Simulation summary

When ZrO2:In,Ta (3.12 and 3.12 cat%, respectively) in the monoclinic P21/c phase (zero stress, one Zr30InTaO64 special quasirandom structure (SQS)) is calculated with DFT-HSE06 (remark: not checked against measurements), the theoretical band gap (counting any defect levels) is 5.2 eV.

When polar Pca2₁ HfO2 containing In on 12.5% of cation sites together with compensating O-site vacancies on 3.12% of O sites (unstressed, one Hf28In4O62 SQS, uniform polarization inversion, SA-type oxygen displacement across the cation planes, Pbcm structure on the path) is calculated with HSE06 on r²SCAN+rVV10 geometries, the theoretical band gap (at the transition state) is 4.7 eV.

We ran HSE06 on r²SCAN+rVV10 geometries on nitrogen-deficient layered hexagonal Al0.75Sc0.25N (no buckling allowed) with Be at a cation fraction of 6.25% compensated by vacancies at 2.08% of the nitrogen positions (zero stress, one Al33Sc12Be3N47 special quasirandom structure (SQS)) (remark: this method missed its lab check) and found that its theoretical band gap (counting any defect levels) is 2.1 eV.

We ran HSE06 on r²SCAN+rVV10 geometries on ZrO2:La,Ta (6.25 and 6.25 cat%, respectively) in the monoclinic P21/c phase (in-plane lattice fixed to the polar phase's (001) plane at +2% biaxial strain, most stable orientation of this phase, one Zr28La2Ta2O64 special quasirandom structure) (remark: not checked against measurements) and found that its theoretical band gap (counting any defect levels) is 5.2 eV.

When Al0.67Sc0.33N in the flat-layer P6_3/mmc-type hexagonal structure (planarity imposed), 16.7% of cation sites occupied by B (pinned to the wurtzite polymorph's (0001) surface mesh, biaxial in-plane strain of -2%, cation disorder from a single Al24Sc16B8N48 SQS) is calculated with DFT-r2SCAN (remark: the same calculation in HSE06 missed its lab check), the theoretical band gap (counting any defect levels) is 2.3 eV.

When the head-to-tail 90° domain wall on the (101) plane in Pca21 ZrO2 (a twin that exchanges a and c, by the operation (c,b,a)) is calculated with r²SCAN+rVV10 (remark: not checked against measurements), the theoretical band gap (of a single domain, on the supercell's k-mesh) is 4.4 eV, the theoretical band gap (with the walls, on the supercell's k-mesh) is 4.3 eV, the valence band edge relative to a single domain's is 0.02 eV, the conduction band edge relative to a single domain's is -0.10 eV and the size of the potential step across the wall is 0.17 eV.

We ran DD-PBE0 on r²SCAN+rVV10 geometries on perovskite SrSnO3 ((111) film at 0% biaxial strain, space group Pnma) (remark: not checked against measurements) and found that its theoretical band gap is 4.1 eV.

We ran HSE06 on r²SCAN+rVV10 geometries on monoclinic ZrO2, space group P21/c, doped with beryllium (6.25% of cation sites) and containing 3.12% compensating oxygen vacancies (zero stress, one Zr30Be2O62 special quasirandom structure (SQS)) (remark: not checked against measurements) and found that its theoretical band gap (counting any defect levels) is 5.2 eV.

We ran HSE06 on r²SCAN+rVV10 geometries on polar Pca2₁ ZrO2 containing Y on 6.25% of cation sites together with compensating O-site vacancies on 1.56% of O sites ((001) layer under equibiaxial strain of +2%, one Zr30Y2O63 special quasi-random cell, domain-wall-free switching with interchange of spacer and polar sublayers) (remark: the band's highest image may be no saddle) and found that its theoretical band gap (at the transition state) is 4.9 eV.

When 4-layer MoS2 with AbA CaC AcA CbC stacking (stacking notation starts at the bottom, capitals mark anions) is calculated with HSE06 on r²SCAN+rVV10 geometries (remark: not checked against measurements), the theoretical band gap is 1.6 eV.

When wurtzite AlN with 12.5% Mg and 4.17% W on the cation sublattice (zero stress, one Al40Mg6W2N48 special quasirandom structure (SQS)) is calculated with DFT (LDA) (remark: the same calculation in HSE06 missed its lab check), the theoretical band gap (counting any defect levels) is 1.3 eV.

When RP-phase Sr3Ti2O7 with 2 Sn_Ti per 2 f.u. (lowest-energy configuration in the search, zero-stress geometry, symmetry P21/m) is calculated with DD-PBE0 on r²SCAN+rVV10 geometries (remark: not checked against measurements), the theoretical band gap is 5.5 eV.